| formula | case | theory | remark | breaking Rh-O bond distance at the TS [Å] | forming C-O bond distance at the TS [Å] | ν‡ (magnitude of the imaginary frequency, fixed slab) [cm⁻¹] | net atomic Bader charges summed over the adsorbate in the transition state [e] | zero-point energy contribution to the forward activation barrier [eV] |
|---|---|---|---|---|---|---|---|---|
| reaction Rh(acac)(cod)* + O* → Rh(cod)* + CH3C(O)2CHC(CH3)O* on Rh(111) | acac: acetylacetonate, cod: 1,5-cyclooctadiene | rev-vdW-DF2 | the saddle is only one stage's, and another may be higher; DFT didn't follow the whole path | 2.11 | 2.11 | 316 | -0.82 | 0.00 |